{"formula": "Sc6BiAs2Se3", "sg": "C2/m, monoclinic", "xc": "r²SCAN+SOC", "E_form [eV/atom]": -1.6}
{"formula": "PNO", "sg": "Cc, monoclinic", "xc": "HSE06+BSE", "binding energy of the lowest Q = 0 exciton [eV]": 1.528, "energy of the first bright exciton [eV]": 5.955, "refractive index at 589 nm including excitonic effects": 1.872}